We ran DFT-PBEsol on Ga3AlP2Sb2 in P3m1 and found that its compression modulus is 65 GPa. We ran PET-OMat-S (machine-learned potential) on Ag1 Mg1 Rb1 Te2 in No. 119 and found that its compression modulus is 19 GPa.